Computed values

| compound | symmetry | case | functional | remark | result |
|---|---|---|---|---|---|
| Sr₆GaN₅ | P6₃/mcm | for T = 300 K | DFT-r2SCAN | - | frequency at 50% cumulative lattice thermal conductivity 46 1/cm; frequency at 90% cumulative lattice thermal conductivity 133 1/cm |
| Ru₄Al₃B₂ | P4/mmm | free carriers (electrons) | r²SCAN + spin-orbit coupling | The undoped crystal's own electrons and holes change the coefficient by 10 μV/K or more up to 10²¹ per cm³ at 300 K, up to 10²¹ at 600 K and up to 10²¹ at 900 K, and the second set's often at heavier doping and lower temperature too. Those values, of which some even have their sign reversed, hang on the overlap, and on giving electrons and holes the same relaxation time. r2SCAN can close a real gap. HSE06 gives these bands no gap | thermopower at 600 K for a doping level of 1e+18 cm⁻³ 3 uV/K; thermopower at 600 K for a doping level of 1e+19 cm⁻³ 3 uV/K; thermopower at 600 K for a doping level of 1e+20 cm⁻³ 4 uV/K; thermopower at 600 K for a doping level of 1e+21 cm⁻³ 5 uV/K |